| Formula | Space group | Case | Method | Minimum direct gap from r²SCAN-based G₀W₀ [eV] | G₀W₀/r²SCAN gap difference E$_g$(direct) − E$_g$(fundamental) [eV] |
|---|---|---|---|---|---|
| triclinic LuOHBr$_2$ | No. 2 | start: r²SCAN | G0W0@r²SCAN | 7.23 | 0.00 |
| rhombohedral lutetium oxyfluoride | No. 166 | - | G0W0@r²SCAN | 7.57 | 0.34 |